Computed values

Compound; Space group; Case; Method; Volume [A^3/atom]
NiAs-type NiBi; P63/mmc; -0.8% biaxial strain in the (11-20) plane; MACE-MPA-0 (machine-learned potential); 19.8